Computed values

formula, symmetry, system, method, remark, result
alpha-aluminum(III) oxide, R-3c, "technetium incorporated on the aluminum sublattice (Tc_{Al}), ground-state structure at each charge state q", HSE, not checked against measurements, "relaxation volume (charge +1, Fermi level at the valence band top) 6.9 Å³; relaxation volume (charge +1, Fermi level at the conduction band bottom) 15.2 Å³"
bixbyite diindium trioxide, Ia-3, "nitrogen incorporated on the oxygen sublattice (N_{O}), total magnetic moment 1 μB for q = +2 and 0 μB for q = +1", DD-r2SCAN, one charge is never the lowest (negative U); such values missed their lab check, "relaxation energy (charge +2, from the geometry of charge +1) 1.30 eV; Huang Rhys factor (charge +2, from the geometry of charge +1) 38; effective phonon energy (charge +2, along the +2/+1 configuration coordinate) 31 meV; relaxation energy (charge +1, from the geometry of charge +2) 1.43 eV; Huang Rhys factor (charge +1, from the geometry of charge +2) 38; effective phonon energy (charge +1, along the +2/+1 configuration coordinate) 35 meV"
bare TiN(100), -, "reaction W(CO)6 → W(CO)5* + CO* (dissociative adsorption), 1.16 nm² cell", rev-vdW-DF2//r2SCAN+rVV10, r2SCAN+rVV10 missed its lab check on barriers; a higher saddle may lie on the way; its electronic state is in doubt; the saddle covers only a later part of the step; the saddle may be that of another motion, activation barrier (from the start of the path) 0.05 eV; transition-state energy (relative to the separated reactants) -1.22 eV; overall barrier (largest rise from any state to a later one) 0.05 eV
elemental tantalum, P4_2/mnm, iron at an interstitial site (Fe_{i}), r²SCAN, -, Bader charge of Fe -1.41 e; magnetic moment of Fe 0 μB; relaxation volume 12.0 Å³; shortest Fe-Ta distance 2.17 Å
aluminium nitride, -, "sodium incorporated on the aluminum sublattice (Na_{Al}), total magnetic moment 3 μB for q = +1 and 2 μB for q = 0", r²SCAN, the spin is unsure; such values missed their lab check, emission width at 0 K (electron capture at charge +1) 0.40 eV
Ar at the Σ3 (111)[1-10] symmetric tilt grain boundary in bcc Mo, -, one solute atom per 0.69 nm², RPBE, only its sign in r2SCAN was checked against measurements, Rice-Wang change in the work of separation per solute atom (negative if embrittling) (solute at its most stable site on either fracture surface) -6.77 eV
"(Ge, Ce)-codoped t-Hf0.5Zr0.5O2 (P42/nmc) with dopants on 3.12% and 3.12% of cation sites, respectively", -, "relaxed lattice parameters and positions (zero stress), one Hf15Zr15GeCeO64 SQS, no configurational averaging", DFT-LDA, the same calculation in r2SCAN+rVV10 missed its lab check, energy relative to the polar Pca21 phase 0.4 meV per formula unit
HfSiO4, I41/amd, "P on Si's site next to Ti on Hf's site, charge -3, spin 1, about C1 symmetry, nucleus: O with 1 Si at 1.61 Å, 1 Hf at 2.06 Å and 1 Ti at 2.24 Å, 2.24 Å from the atom with the most spin", DD-PBE0 on HSE06 geometries, -, isotropic ¹⁷O hyperfine coupling a -3.09 MHz; axial ¹⁷O hyperfine coupling b (A∥ = a + 2b) -0.84 MHz; quadrupole coupling eQVzz/h of ¹⁷O -3.54 MHz; net spin on the atom (in its Voronoi cell) 0.023 electrons
"P-doped γ-InSe (space group R3m), 6.25% P on the Se sublattice, 1.1×10²¹ cm⁻³", -, "3D bulk layered phase, charge-neutral ordered dopants, site bonded to 3 In, lower half of its layer along z, undoped r2SCAN+rVV10 cell, 3m dopant site, no spin-orbit", LAK on r2SCAN+rVV10 geometries, "the same calculation in HSE06 missed its lab check; another form is close in energy, and other methods may prefer it", optical effective mass along c (undoped host with as many holes in rigid bands) 0.335 m_e; optical effective mass perpendicular to c (undoped host with as many holes in rigid bands) 1.39 m_e
a Ge vacancy with added 4 H near the interface of pseudomorphic Si0.5Ge0.5 on Si(001), -, 3.5 Å into the Si0.5Ge0.5 from interface 1, HSE, one site in one model; not checked against measurements, binding energy (positive if bound) relative to 4 separate atoms of interstitial H 8.1 Å into the Si0.5Ge0.5 (Fermi level at mid-gap of Si0.5Ge0.5) 7.71 eV; binding energy (positive if bound) relative to 4 separate atoms of interstitial H 8.1 Å into the Si0.5Ge0.5 (Fermi level at the CBM of Si0.5Ge0.5) 5.55 eV
V_O + H near the SiO2/Si(001) interface, -, "within non-crystalline SiO2, 5.3 Å from interface no. 1", HSE, one site in one model; not checked against measurements, binding energy (positive if bound) relative to interstitial H 2.3 Å into the amorphous SiO2 (Fermi level at the VBM of Si) 0.50 eV; binding energy (positive if bound) relative to interstitial H 2.3 Å into the amorphous SiO2 (Fermi level at mid-gap of Si) 0.50 eV
β-Si3N4 (0001) with surface densities of 6.0 nm⁻² for NH2 and 6.0 nm⁻² for NH, -, "C atom (in a molecule with no bond to the surface; bonded to O and Co; one of 6 alike) of intact adsorbed dicobalt hexacarbonyl tert-butylacetylene, coverage 0.67 × 10¹⁴ cm⁻²", HSE06 ΔSCF on r2SCAN+rVV10 geometries, "its lab check passed, but had no case like this; less sure, as electrons probably drifted into a level that the hole pulls down", "core-level C 1s binding energy (from the vacuum level of the adsorbate-free surface, calibrated to one measured line) 292.62 eV"
gaseous [GaBr3]2, -, name: gallium tribromide dimer, binary-encounter-Bethe (BEB) theory on G0W0 levels//ωB97X-D3(BJ), not checked against measurements, "electron-impact ionization rate coefficient (Maxwellian electrons, kT = 2 eV) 7.9e-16 m³/s; electron-impact ionization rate coefficient (Maxwellian electrons, kT = 3 eV) 7e-15 m³/s; electron-impact ionization rate coefficient (Maxwellian electrons, kT = 5 eV) 4.6e-14 m³/s; electron-impact ionization rate coefficient (Maxwellian electrons, kT = 10 eV) 2.3e-13 m³/s"
adsorbate-free Rh(111) surface, -, "ordered monolayer of the phosphonic acid C4H11O3P (R-PO(OH)2 → RPO3* + H2, R = butyl), 3.22 molecules per square nanometre, with 1 in the computational cell", optB88-vdW on rev-vdW-DF2 geometries, not checked against measurements; noisy by about 0.05 eV, work function of the uncoated surface 5.46 eV
monoclinic (P21/c) HfO2 with Si on 6.25% of the cation sites and Sn on 6.25% of the cation sites, -, "stress-free, one quasi-random Hf28Si2Sn2O64 cell", r2SCAN+rVV10, not checked against measurements, mean optical permittivity 4.48
pentatitanium trisilicide, P6_3/mcm, cadmium incorporated on the silicon sublattice (Cd_{Si}), optB86b-vdW on r2SCAN geometries, not checked against measurements, solution energy (against bulk Cd and bulk Si) 2.88 eV
"fluorinated monoclinic HfO2(-111), with 18.3 F per nm²", -, "one impact of a neutral 25 eV Ar atom, incident along the normal, on a line that passes 1.88 Å from F 1.8 Å above the top and 1.18 Å from F 1.2 Å above the top, slab at 0 K", r2SCAN molecular dynamics, "the total energy wasn't well conserved; one trajectory, not a mean", greatest recoil energy of any of the slab's O atoms 0.98 eV; greatest recoil energy of any of the slab's Hf atoms 1.93 eV; greatest recoil energy of any of the slab's F atoms 7.62 eV
trinickel silicide, Pm-3m, "phosphorus hopping between interstitial positions, kick-out of Ni by P, highest saddle point for 3D diffusion, P coordinated by 8 Ni and 4 Si, host Ni atoms displaced from their lattice sites", r²SCAN, "rough, from a coarse k-mesh", relaxation volume 21.3 Å³
amorphous In-Ga-Zn oxide (In:Ga:Zn = 1:1:4), -, "Zn atom (bonded to 4 O; 3.70 Å from the defect) at an O vacancy holding two H (charge +2; as one H on metal and a hydroxyl; the missing O was bonded to 1 In, 1 Ga and 2 Zn; nearest metals Ga at 1.9 Å, Zn at 2.0 Å, In at 2.6 Å, Ga at 3.3 Å and Zn at 3.5 Å)", LAK on r2SCAN geometries, such values missed their lab check; a learned potential made the glass; the structure isn't a minimum in HSE06, quadrupole coupling C_Q of ⁶⁷Zn 36.7 MHz
Si-N bond scission by aqueous HF in SiF3-N(SiH3)2 (a model cluster for Si3N4), -, "no explicit water beyond the model, etchant concentration 1 mol·L⁻¹, associative mechanism", B3LYP-D4/C-PCM, this method missed its lab check; ωB97M-V's Si-N barriers are far below those from measured etch rates, Gibbs energy rise at 25 °C (between the two points that set ωB97M-V's barrier) 96.5 kJ/mol
clean Si0.25Ge0.75(001)(2×1), -, "band of the symmetric P-H stretch of PH2 bonded to Si (one mode per cell) at the reacting site after the step PH3(g) → PH2* + H* (at the two atoms of one dimer (bare Si and bare Si)), A_cell = 2.5 nm²", GGA-PBEsol, not checked against measurements; the product may have lower forms, "infrared intensity (per cell, field normal to the surface) 1.9 km/mol"
bare anatase-phase TiO2 (101) substrate, -, "N atom (bonded to 2 C and Si) of intact adsorbed SiH3(NiPr2), coverage 0.86 × 10¹⁴ cm⁻²", r2SCAN ΔSCF on r2SCAN+rVV10 geometries, not checked against measurements, core-level N 1s binding-energy shift (relative to N bonded to 2 C and Si in gaseous SiH3(NiPr2)) -0.13 eV; initial-state part of the N 1s shift (relative to N bonded to 2 C and Si in gaseous SiH3(NiPr2)) 0.93 eV; final-state (screening) part of the N 1s shift (relative to N bonded to 2 C and Si in gaseous SiH3(NiPr2)) -1.06 eV
monoclinic HfO2(010) sandwiched between TiN(001) electrodes, -, O atom (bonded to 2 Hf at 2.00 to 2.09 Å and 1 Ti at 2.02 Å; 2.7 Å from the defect's centre; 2.0 Å into the monoclinic HfO2(010) from the electrode's outer plane) at an O vacancy (2.2 Å into the monoclinic HfO2(010) from the electrode's outer plane) in a stack, LAK ΔSCF on r2SCAN geometries, "atoms' shifts narrowly missed their lab check; one small model of the interface; the stack has a lower, rebuilt form", core-level O 1s binding-energy shift (relative to the same atom without the defect) -0.05 eV
nitrogen substituting for oxygen near the interface of amorphous HfO2 on amorphous InGa3Zn2O8, -, "a-InGa3Zn2O8 side, 0.6 Å from interface 1, local coordination 1 Ga + 1 Hf + 1 Zn", TASK, one site in one model; a metastable level in HSE06; the same calculation in HSE06 missed its lab check, transition level above valence band of amorphous InGa3Zn2O8 (0/-1) 1.60 eV
4H-carborundum, P6_3mc, "complex formed by phosphorus incorporated on the silicon sublattice and vanadium incorporated on the silicon sublattice, 4H polytype, charge +1, spin 1/2, on the quasi-cubic site of Si and the quasi-cubic site of Si, about C1 symmetry, nucleus: V with 4 C at 1.95 to 2.00 Å, part of the defect and with the most spin", DD-PBE0 on HSE06 geometries, "transition-metal guests' couplings missed their lab check; the orbital term is left out, and may be large", isotropic ⁵¹V hyperfine coupling a -59.1 MHz; axial ⁵¹V hyperfine coupling b (A∥ = a + 2b) -79.8 MHz
transition state of the gas-phase insertion MoHCp(CO)3 + SiF2 → Mo(SiHF2)Cp(CO)3, -, singlet reaction channel, ωB97X-D3(BJ), -, Mo-H distance (breaking bond) 1.74 Å; Mo-H Mayer bond order (breaking bond) 0.65; Mo-Si distance (forming bond) 2.63 Å; Mo-Si Mayer bond order (forming bond) 0.76; Si-H distance (forming bond) 1.93 Å; Si-H Mayer bond order (forming bond) 0.26
wurtzite Al0.67Sc0.33N(0001) capacitor with short-circuited Mo(110) electrodes, -, "8 cation planes thick, ordered alloy with zigzag chains of the rarer cation, bcc Mo strained to fit the film, abrupt single-domain model, with 1 N removed and 1 O added for each outermost cation at its top interface, polarized toward the top interface, planes counted from the interface that the polarization points away from", r2SCAN+rVV10, not checked against measurements, out-of-plane polar cation-anion offset in cation plane 7 0.50 Å
alpha-quartz silicon(IV) oxide, P3_221, "aluminum-carbon pair (Al_{Si}–C_{Si}), ground-state structure at each charge state q", HSE, not checked against measurements, "lowest principal value of the elastic dipole (positive if it expands the crystal) (charge -1, Fermi level at the valence band top) -7.3 eV; middle principal value of the elastic dipole (positive if it expands the crystal) (charge -1, Fermi level at the valence band top) -5.0 eV; highest principal value of the elastic dipole (positive if it expands the crystal) (charge -1, Fermi level at the valence band top) 0.4 eV"
β-gallium sesquioxide, C2/m, "vacancy-hydrogen pair (V_{Ga}–H_{i}), at the Ga site with 4 O neighbors (average distance 1.84 Å), spin moment 2 μB in the 0 charge state and 1 μB in the -1 charge state, with the 0 charge state in a metastable structure", r²SCAN, one charge is never the lowest (negative U); the spin is unsure, mass-weighted displacement ΔQ between the charge states (0/-1) 2.26 amu^½ Å; largest displacement of an atom between the charge states (0/-1) 0.18 Å
ferroelectric Pca2_1 ZrO2(001) film sandwiched between W(110) electrodes under short-circuit conditions, -, "8 cation planes thick, bcc W strained to fit the film, abrupt single-domain model, polarization counted from cubic fluorite, with 1 O added for each outermost cation at its top interface, at the top electrode", RPBE on r2SCAN+rVV10 geometries, the same calculation in r2SCAN+rVV10 missed its lab check; includes any change in the interface's bonding, change in the electron barrier on polarization switching (pointing away from the electrode minus toward it) 0.52 eV
ZrO2/SiO2/Si(001), -, Si atom (bonded to 4 Si at 2.35 Å; 2.7 Å from the defect's centre; 7.1 Å into the Si from the Si/SiO2 interface at the channel's lower face) at interstitial H (charge -1; 7.4 Å into the Si from the Si/SiO2 interface at the channel's lower face) in a stack, r2SCAN ΔSCF on HSE06 geometries, atoms' shifts narrowly missed their lab check; one small model of the interface; the frozen core made Si's shifts 12% too large in test molecules, core-level Si 2p binding-energy shift (relative to the same atom without the defect) -0.46 eV
"CH3O-precovered (7.8 nm⁻²), Si-terminated NbSi2(10-12) with adsorbed SiH2I", -, lateral cell area: 1.53 nm², rev-vdW-DF2, "the surface itself rearranges; the layer rearranges into a higher form than its reference, and a lower one may exist; an adsorbed state may be short-lived", net Bader charge on the adsorbate -0.79 e; work function change on adsorption 0.44 eV; highest harmonic wavenumber of the adsorbate 1473 cm-1